Calculations on tetragonal BaNiZnP$_{4}$ (I$\bar{4}$m2) with r2SCAN yield a net moment of 0.00 μB per atom.

With r2SCAN, we obtain for BaAl2S4 (I422) a net moment of 0.00 μB per atom.

With r2SCAN, we obtain for orthorhombic LiPdGaGe (Pbam) a net moment of 0.00 μB per atom.

Calculations on trigonal Cd$_{3}$SnTe (P3m1) with r2SCAN+rVV10 yield a net moment of 0.00 μB per atom.

With r2SCAN, we obtain for cubic ScMg$_{2}$ (Fd$\bar{3}$m) (remark: the magnetic order is undecided) a net moment of 0.17 μB per atom.

Calculations on La3Mg (Pm-3m) with r2SCAN yield a net moment of 0.00 μB per atom.

Calculations on rhombohedral ScZrMoTc$_{3}$ (R3m) with r2SCAN yield a net moment of 0.00 μB per atom.

Calculations on cubic Li$_{2}$AgSb (F$\bar{4}$3m) with r2SCAN+rVV10 yield a net moment of 0.00 μB per atom.

With r2SCAN+rVV10, we obtain for CaPtSi (Pnma) a net moment of 0.00 μB per atom.

Calculations on CeNiPb (F-43m) with PBEsol yield a net moment of 0.00 μB per atom.

With r2SCAN, we obtain for orthorhombic RbTlCl$_{2}$ (Amm2) a net moment of 0.00 μB per atom.

With r2SCAN+rVV10, we obtain for monoclinic TaOIBr (C2/m) a net moment of 0.00 μB per atom.